First-principles data

1. 3.1 HF nm⁻² adsorbed on fluorinated anatase TiO2(001) bearing 4.7 terminal F nm⁻², simulation cell with a 1.28 nm² cross-section parallel to the surface: r²SCAN+rVV10 (remark: a rebuilt layer, which a real surface needn't reach) average Bader charge on added F atoms coordinated to 2 Ti -0.72 e, mean bonded F-Ti interatomic distance, added F attached to 2 Ti 1.963 Å
2. α-MoO3(010) following HF adsorption on the bare surface to θ = 7.0 nm⁻², simulation cell with a 1.29 nm² cross-section parallel to the surface: r²SCAN+rVV10 (remark: a rebuilt layer, which a real surface needn't reach; the slab may be too thin) average Bader charge on added H atoms coordinated to 1 O 0.66 e, mean bonded H-O interatomic distance, added H attached to 1 O 0.990 Å
3. S-adsorbed TiN(100) (θ = 5.6 S/nm², initially adsorbate-free surface), simulation cell with a 0.71 nm² cross-section parallel to the surface: r²SCAN+rVV10 (remark: a rebuilt layer, which a real surface needn't reach) average Bader charge on added S atoms coordinated to 2 Ti -0.77 e, mean bonded S-Ti interatomic distance, added S attached to 2 Ti 2.366 Å
4. TiO2-terminated (001) face of tetragonal SrTiO3, bare to begin with, after each of 5.0 O per nm² is replaced by 2 Br, simulation cell with a 1.21 nm² cross-section parallel to the surface: r²SCAN+rVV10 (remark: a rebuilt layer, which a real surface needn't reach) mean QTAIM charge of added Br bound to 2 Sr and 1 Ti -0.68 e, ⟨d_Br–Ti⟩ for added Br with 2 Sr and 1 Ti neighbors 2.631 Å, Br–Sr bond length averaged over added Br with 2 Sr and 1 Ti neighbours 3.031 Å
5. diamond(111), with one H on each top C atom, after replacing 18.3 H per nm² by F, 0.88 nm² cell: r²SCAN+rVV10 average Bader charge on added F atoms coordinated to 1 C -0.63 e, mean bonded F-C interatomic distance, added F attached to 1 C 1.361 Å
6. hydroxylated (111) surface of MgO bearing 13.1 bridging OH groups per nm², following replacement of 6.6 of these groups per nm² with fluorine, simulation cell with a 0.92 nm² cross-section parallel to the surface: r²SCAN+rVV10 average Bader charge on added F atoms coordinated to 3 Mg -0.92 e, mean bonded F-Mg interatomic distance, added F attached to 3 Mg 1.981 Å